DFT (PBEsol) predicts that NbMoCdC (niobium molybdenum cadmium carbide) [P-3m1] (remark: without LO-TO splitting) has a highest optical phonon frequency at Γ of 681 cm-1.
hybrid DFT (HSE06) predicts that MnPtCoAl [F-43m] has a K0 of 152 GPa.